rock-salt cerium nitride, (111) plane strained biaxially by +1% / DFT (LDA) / average DOS within approximately ±0.2 eV of the Fermi level 1.458 states/eV per atom / mean Fermi velocity ⟨vF⟩ 1.960 10⁵ m/s
Ba₂LaAcO₄Cl₂ (Amm2) / TASK / calculated smallest valence-to-conduction band gap at the same k-point 5.537 eV
Sr₂CoPt₃Si₄ (P4̄m2) / PET-OMat-S (machine-learned potential) / bulk modulus K 109 GPa
Pr2Zr2O5S2 (I4/mmm), at 7.5 GPa / DFT-r2SCAN (remark: doubtful: the cell isn't fully relaxed) / atomic volume 17 A^3/atom
ErAsO4 (I41/a), on the lattice of GdAsO4 / r2SCANh / magnetization M 0.5 μB per atom
Hf₄TiV (Amm2) / PET-OMat-S (machine-learned potential) / atomic volume 20 A^3/atom
K₂InBiBr₆ (R3) / TM / electron band mass 0.65 m0
MgSc₂Fe (P4/mmm), (001) plane strained biaxially by +1% / TM / average DOS within approximately ±0.2 eV of the Fermi level 0.414 states/eV per atom / elastic strain energy 1.732 meV per atom / mean in-plane stress σ∥ (positive = tensile) 1.454 GPa